DFT results

When an O atom (bonded to 4 Zn; 2.54 Å from the defect) at an O vacancy holding two H (charge 0; as two H on metals; the missing O was bonded to 4 Zn; nearest metals Zn at 1.7 Å, Zn at 2.0 Å, Zn at 2.1 Å, Zn at 2.6 Å and In at 3.1 Å) in amorphous In-Zn-O with In:Zn = 1:5 is calculated with r²SCAN (remark: not checked against measurements; a learned potential made the glass; with the core hole its sign may differ), the initial-state chemical shift of the O 1s binding energy from its mean in the defect-free film is 0.07 eV and the initial-state O 1s core-level binding energy shift relative to the same atom in the defect-free structure is 0.24 eV.
When an O atom (bonded to 2 In and 1 Ga; 3.79 Å from the defect) at interstitial H (charge -1; as H on metal; nearest metals Zn at 1.8 Å, In at 1.8 Å, Zn at 3.2 Å, Ga at 3.4 Å and Ga at 3.7 Å) in amorphous multicomponent oxide with In, Ga and Zn cations in a mole ratio of 4:1:1 is calculated with r²SCAN (remark: not checked against measurements; a learned potential made the glass; usually not the lowest form at this charge; includes a lasting rearrangement of the glass; without the cell's charged background, about 0.2 eV higher per unit of positive charge; with the core hole its sign may differ), the initial-state chemical shift of the O 1s binding energy from its mean in the defect-free film is -0.34 eV and the initial-state O 1s core-level binding energy shift relative to the same atom in the defect-free structure is -0.10 eV.
We ran r²SCAN on an O atom (bonded to 1 In and 2 Ga; 2.84 Å from the defect) at interstitial H (charge -1; as a hydroxyl; nearest metals Zn at 2.5 Å, Zn at 2.6 Å, Ga at 2.7 Å, In at 2.9 Å and Zn at 3.0 Å) in amorphous multicomponent oxide with In, Ga and Zn cations in a mole ratio of 1:1:2 (remark: not checked against measurements; a learned potential made the glass; metals trap two of the electrons, and in HSE06 such forms are almost never as stable as charge +1; includes a lasting rearrangement of the glass; without the cell's charged background, about 0.2 eV higher per unit of positive charge; with the core hole its sign may differ) and found that its initial-state chemical shift of the O 1s binding energy from its mean in the defect-free film is 0.53 eV and its initial-state O 1s core-level binding energy shift relative to the same atom in the defect-free structure is -0.10 eV.
When an O atom (bonded to 2 In and 1 Ga; to 3 In and 1 Ga without the defect; 2.58 Å from the defect) at an O vacancy (charge +2; the missing O was bonded to 4 In; nearest metals In at 2.3 Å, In at 2.5 Å, In at 2.6 Å, In at 2.9 Å and In at 3.2 Å) in amorphous multicomponent oxide with In, Ga and Zn cations in a mole ratio of 3:2:1 is calculated with r²SCAN (remark: not checked against measurements; a learned potential made the glass; without the cell's charged background, about 0.2 eV higher per unit of positive charge; with the core hole its sign may differ), the initial-state chemical shift of the O 1s binding energy from its mean in the defect-free film is 0.35 eV and the initial-state O 1s core-level binding energy shift relative to the same atom in the defect-free structure is 0.06 eV.
We ran r²SCAN on an O atom (bonded to 1 In and 2 Ga; 2.61 Å from the defect) at interstitial H (charge -1; as a hydroxyl; nearest metals Ga at 2.4 Å, In at 2.6 Å, Ga at 2.6 Å, Ga at 2.9 Å and In at 3.2 Å) in amorphous In-Ga-O with In:Ga = 1:5 (remark: not checked against measurements; a learned potential made the glass; metals trap two of the electrons, and in HSE06 such forms are almost never as stable as charge +1; includes a lasting rearrangement of the glass; without the cell's charged background, about 0.2 eV higher per unit of positive charge; with the core hole its sign may differ) and found that its initial-state chemical shift of the O 1s binding energy from its mean in the defect-free film is 0.09 eV and its initial-state O 1s core-level binding energy shift relative to the same atom in the defect-free structure is 0.05 eV.
When an O atom (bonded to 1 Ga and 2 Zn; 2.68 Å from the defect) at interstitial H (charge -1; as a hydroxyl; nearest metals Zn at 2.4 Å, Zn at 2.5 Å, Ga at 2.6 Å, Zn at 2.7 Å and Ga at 3.2 Å) in amorphous Ga-Zn-O with Ga:Zn = 1:2 is calculated with r²SCAN (remark: not checked against measurements; a learned potential made the glass; the structure isn't a minimum in HSE06; metals trap two of the electrons, and in HSE06 such forms are almost never as stable as charge +1; includes a lasting rearrangement of the glass; without the cell's charged background, about 0.2 eV higher per unit of positive charge; with the core hole its sign may differ), the initial-state chemical shift of the O 1s binding energy from its mean in the defect-free film is -0.42 eV and the initial-state O 1s core-level binding energy shift relative to the same atom in the defect-free structure is 0.35 eV.
When an O atom (bonded to 2 In and 1 Ga; 2.73 Å from the defect) at an O vacancy with one H 5.5 Å away (charge +1; as H on metal; the missing O was bonded to 1 In and 2 Ga; the metals nearest to the vacant site are Ga at 1.8 Å, Ga at 2.1 Å, In at 2.3 Å, Ga at 2.8 Å and Ga at 3.3 Å) in amorphous multicomponent oxide with In, Ga and Zn cations in a mole ratio of 2:3:1 is calculated with r²SCAN (remark: not checked against measurements; a learned potential made the glass; without the cell's charged background, about 0.2 eV higher per unit of positive charge; with the core hole its sign may differ), the initial-state chemical shift of the O 1s binding energy from its mean in the defect-free film is 0.19 eV and the initial-state O 1s core-level binding energy shift relative to the same atom in the defect-free structure is 0.31 eV.
We ran r²SCAN on an O atom (bonded to 2 In and 2 Zn; 3.02 Å from the defect) at interstitial H (charge -1; as H on metal; nearest metals Zn at 1.7 Å, In at 1.9 Å, Zn at 2.2 Å, Zn at 3.3 Å and Zn at 3.3 Å) in amorphous multicomponent oxide with In, Ga and Zn cations in a mole ratio of 5:1:6 (remark: not checked against measurements; a learned potential made the glass; usually not the lowest form at this charge; without the cell's charged background, about 0.2 eV higher per unit of positive charge; with the core hole its sign may differ) and found that its initial-state chemical shift of the O 1s binding energy from its mean in the defect-free film is 0.01 eV and its initial-state O 1s core-level binding energy shift relative to the same atom in the defect-free structure is -0.15 eV.
When an O atom (bonded to 2 Ga and 2 Zn; 3.36 Å from the defect) at an O vacancy (charge +2; the missing O was bonded to 3 Ga and 1 Zn; nearest metals Ga at 2.1 Å, Ga at 2.3 Å, Ga at 2.3 Å, Zn at 2.4 Å and Ga at 3.0 Å) in amorphous multicomponent oxide with In, Ga and Zn cations in a mole ratio of 1:3:2 is calculated with r²SCAN (remark: not checked against measurements; a learned potential made the glass; without the cell's charged background, about 0.2 eV higher per unit of positive charge; with the core hole its sign may differ), the initial-state chemical shift of the O 1s binding energy from its mean in the defect-free film is 0.60 eV and the initial-state O 1s core-level binding energy shift relative to the same atom in the defect-free structure is 0.60 eV.
When an O atom (bonded to 4 In; 2.99 Å from the defect) at an O vacancy (charge +2; the missing O was bonded to 3 In; nearest metals In at 2.4 Å, In at 2.5 Å, In at 3.0 Å, Zn at 3.1 Å and In at 3.2 Å) in amorphous multicomponent oxide with In, Ga and Zn cations in a mole ratio of 3:1:1 is calculated with r²SCAN (remark: not checked against measurements; a learned potential made the glass; without the cell's charged background, about 0.2 eV higher per unit of positive charge; with the core hole its sign may differ), the initial-state chemical shift of the O 1s binding energy from its mean in the defect-free film is 0.52 eV and the initial-state O 1s core-level binding energy shift relative to the same atom in the defect-free structure is 0.23 eV.
When an O atom (bonded to 1 In and 2 Ga; 1.86 Å from the defect) at interstitial H (charge +1; as a hydroxyl; nearest metals Ga at 2.4 Å, Ga at 2.4 Å, Ga at 2.7 Å, In at 3.1 Å and Ga at 3.1 Å) in amorphous multicomponent oxide with In, Ga and Zn cations in a mole ratio of 1:4:1 is calculated with r²SCAN (remark: not checked against measurements; a learned potential made the glass; without the cell's charged background, about 0.2 eV higher per unit of positive charge; with the core hole its sign may differ), the initial-state chemical shift of the O 1s binding energy from its mean in the defect-free film is 0.50 eV and the initial-state O 1s core-level binding energy shift relative to the same atom in the defect-free structure is 0.42 eV.
We ran r²SCAN on an O atom (bonded to 1 In, 1 Ga and 2 Zn; 2.70 Å from the defect) at an O vacancy holding one H (charge -1; as H on metal; the missing O was bonded to 3 In and 1 Zn; nearest metals Zn at 2.1 Å, In at 2.3 Å, In at 2.5 Å, In at 2.5 Å and In at 2.8 Å) in a-InGaZnO4 at a low density of 5.53 g/cm³ (remark: not checked against measurements; a learned potential made the glass; it may ionize in a larger cell; metals trap two of the electrons, and in HSE06 such forms are almost never as stable as charge +1; without the cell's charged background, about 0.2 eV higher per unit of positive charge; with the core hole its sign may differ) and found that its initial-state chemical shift of the O 1s binding energy from its mean in the defect-free film is 0.35 eV and its initial-state O 1s core-level binding energy shift relative to the same atom in the defect-free structure is -0.23 eV.
When an O atom (bonded to 3 In and 1 Zn; to 2 In and 2 Zn without the defect; 1.91 Å from the defect) at an O vacancy holding one H (charge +1; as H on metal; the missing O was bonded to 1 In and 3 Zn; nearest metals Zn at 1.7 Å, In at 1.9 Å, Zn at 2.2 Å, Zn at 2.7 Å and In at 3.3 Å) in amorphous In-Zn-O with In:Zn = 1:2 is calculated with r²SCAN (remark: not checked against measurements; a learned potential made the glass; without the cell's charged background, about 0.2 eV higher per unit of positive charge; with the core hole its sign may differ), the initial-state chemical shift of the O 1s binding energy from its mean in the defect-free film is 0.12 eV and the initial-state O 1s core-level binding energy shift relative to the same atom in the defect-free structure is 0.25 eV.
We ran r²SCAN on an O atom (bonded to 2 Ga; to 3 Ga without the defect; 2.69 Å from the defect) at an O vacancy holding two H (charge 0; as two H on metals; the missing O was bonded to 3 Ga; nearest metals Ga at 1.9 Å, Ga at 2.3 Å, Ga at 2.7 Å, Ga at 3.0 Å and Ga at 3.3 Å) in amorphous In-Ga-O with In:Ga = 1:2 (remark: not checked against measurements; a learned potential made the glass; includes a lasting rearrangement of the glass; with the core hole its sign may differ) and found that its initial-state chemical shift of the O 1s binding energy from its mean in the defect-free film is -0.24 eV and its initial-state O 1s core-level binding energy shift relative to the same atom in the defect-free structure is -0.12 eV.
We ran r²SCAN on an O atom (bonded to 2 In and 1 Ga; 3.69 Å from the defect) at interstitial H (charge -1; as a hydroxyl; nearest metals Ga at 2.5 Å, In at 2.7 Å, In at 2.8 Å, In at 3.0 Å and In at 3.1 Å) in amorphous In-Ga-O with In:Ga = 2:1 (remark: not checked against measurements; a learned potential made the glass; it may ionize in a larger cell; metals trap two of the electrons, and in HSE06 such forms are almost never as stable as charge +1; includes a lasting rearrangement of the glass; without the cell's charged background, about 0.2 eV higher per unit of positive charge; with the core hole its sign may differ) and found that its initial-state chemical shift of the O 1s binding energy from its mean in the defect-free film is -0.52 eV and its initial-state O 1s core-level binding energy shift relative to the same atom in the defect-free structure is -0.35 eV.
When an O atom (bonded to 2 Ga and 1 Zn; 3.44 Å from the defect) at an O vacancy holding one H (charge -1; as H on metal; the missing O was bonded to 1 Ga and 3 Zn; nearest metals Ga at 1.8 Å, Zn at 2.0 Å, Zn at 2.0 Å, Zn at 2.6 Å and In at 3.3 Å) in amorphous multicomponent oxide with In, Ga and Zn cations in a mole ratio of 1:3:6 is calculated with r²SCAN (remark: not checked against measurements; a learned potential made the glass; it may ionize in a larger cell; metals trap two of the electrons, and in HSE06 such forms are almost never as stable as charge +1; without the cell's charged background, about 0.2 eV higher per unit of positive charge; with the core hole its sign may differ), the initial-state chemical shift of the O 1s binding energy from its mean in the defect-free film is 0.29 eV and the initial-state O 1s core-level binding energy shift relative to the same atom in the defect-free structure is -0.18 eV.
When an O atom (bonded to 4 Zn; 3.31 Å from the defect) at interstitial H (charge -1; as H on metal; nearest metals Zn at 1.6 Å, Zn at 1.7 Å, Zn at 2.7 Å, In at 2.9 Å and Zn at 3.2 Å) in amorphous In-Zn-O with In:Zn = 1:3 is calculated with r²SCAN (remark: not checked against measurements; a learned potential made the glass; usually not the lowest form at this charge; includes a lasting rearrangement of the glass; without the cell's charged background, about 0.2 eV higher per unit of positive charge; with the core hole its sign may differ), the initial-state chemical shift of the O 1s binding energy from its mean in the defect-free film is -0.28 eV and the initial-state O 1s core-level binding energy shift relative to the same atom in the defect-free structure is -0.04 eV.
When an O atom (bonded to 1 Ga and 2 Zn; to 1 Ga and 3 Zn without the defect; 2.58 Å from the defect) at an O vacancy (charge 0; the missing O was bonded to 4 Zn; nearest metals Zn at 1.8 Å, Zn at 1.8 Å, Zn at 1.9 Å, Zn at 3.0 Å and Ga at 3.3 Å) in amorphous Ga-Zn-O with Ga:Zn = 1:1 is calculated with r²SCAN (remark: not checked against measurements; a learned potential made the glass; with the core hole its sign may differ), the initial-state chemical shift of the O 1s binding energy from its mean in the defect-free film is 0.06 eV and the initial-state O 1s core-level binding energy shift relative to the same atom in the defect-free structure is -0.11 eV.
When an O atom (bonded to 3 Ga and 1 Zn; 2.68 Å from the defect) at interstitial H (charge -1; as H on metal; nearest metals Ga at 1.6 Å, Ga at 1.7 Å, Ga at 2.8 Å, Ga at 3.0 Å and Ga at 3.1 Å) in amorphous Ga-Zn-O with Ga:Zn = 5:1 is calculated with r²SCAN (remark: not checked against measurements; a learned potential made the glass; usually not the lowest form at this charge; without the cell's charged background, about 0.2 eV higher per unit of positive charge; with the core hole its sign may differ), the initial-state chemical shift of the O 1s binding energy from its mean in the defect-free film is 0.25 eV and the initial-state O 1s core-level binding energy shift relative to the same atom in the defect-free structure is -0.03 eV.
When an O atom (bonded to 3 Ga; 3.09 Å from the defect) at an O vacancy (charge 0; the missing O was bonded to 3 Ga; nearest metals Ga at 1.6 Å, Ga at 1.6 Å, Ga at 2.7 Å, Ga at 3.1 Å and Ga at 3.6 Å) in non-crystalline Ga2O3 is calculated with r²SCAN (remark: not checked against measurements; a learned potential made the glass; with the core hole its sign may differ), the initial-state chemical shift of the O 1s binding energy from its mean in the defect-free film is -0.58 eV and the initial-state O 1s core-level binding energy shift relative to the same atom in the defect-free structure is -0.02 eV.
When an O atom (bonded to 4 Zn; 3.17 Å from the defect) at an O vacancy (charge +2; the missing O was bonded to 4 Zn; nearest metals Zn at 2.3 Å, Zn at 2.4 Å, Zn at 2.6 Å, Zn at 3.3 Å and Zn at 3.4 Å) in amorphous Ga-Zn oxide (Ga:Zn = 1:5) is calculated with r²SCAN (remark: not checked against measurements; a learned potential made the glass; without the cell's charged background, about 0.2 eV higher per unit of positive charge; with the core hole its sign may differ), the initial-state chemical shift of the O 1s binding energy from its mean in the defect-free film is 0.68 eV and the initial-state O 1s core-level binding energy shift relative to the same atom in the defect-free structure is 0.54 eV.
When an O atom (neighbours Ga at 1.83 Å (which has 4 O), Ga at 1.88 Å (4 O), In at 2.18 Å (6 O); 2.45 Å from the defect) at interstitial H (charge -1; as H on metal; nearest metals Ga at 1.5 Å, Ga at 2.6 Å, Ga at 2.9 Å, In at 2.9 Å and Ga at 3.0 Å) in amorphous In-Ga-O with In:Ga = 1:1 is calculated with r²SCAN (remark: not checked against measurements; a learned potential made the glass; usually not the lowest form at this charge; includes a lasting rearrangement of the glass; without the cell's charged background, about 0.2 eV higher per unit of positive charge; with the core hole its sign may differ), the initial-state chemical shift of the O 1s binding energy from its mean in the defect-free film is -0.54 eV and the initial-state O 1s core-level binding energy shift relative to the same atom in the defect-free structure is -0.74 eV.
When an O atom (bonded to 1 Ga and 2 Zn; 3.26 Å from the defect) at an O vacancy (charge +2; the missing O was bonded to 1 In and 2 Zn; nearest metals Zn at 1.9 Å, Zn at 2.2 Å, Zn at 2.6 Å, In at 3.0 Å and In at 3.4 Å) in amorphous multicomponent oxide with In, Ga and Zn cations in a mole ratio of 1:1:4 is calculated with r²SCAN (remark: not checked against measurements; a learned potential made the glass; without the cell's charged background, about 0.2 eV higher per unit of positive charge; with the core hole its sign may differ), the initial-state chemical shift of the O 1s binding energy from its mean in the defect-free film is -0.68 eV and the initial-state O 1s core-level binding energy shift relative to the same atom in the defect-free structure is -0.40 eV.
When an O atom (bonded to 3 In and 1 Zn; 2.11 Å from the defect) at interstitial H (charge +1; as a hydroxyl; nearest metals Zn at 2.3 Å, Zn at 2.3 Å, In at 2.5 Å, In at 2.6 Å and In at 2.7 Å) in amorphous In-Zn-O with In:Zn = 5:1 is calculated with r²SCAN (remark: not checked against measurements; a learned potential made the glass; without the cell's charged background, about 0.2 eV higher per unit of positive charge; with the core hole its sign may differ), the initial-state chemical shift of the O 1s binding energy from its mean in the defect-free film is 0.17 eV and the initial-state O 1s core-level binding energy shift relative to the same atom in the defect-free structure is 0.18 eV.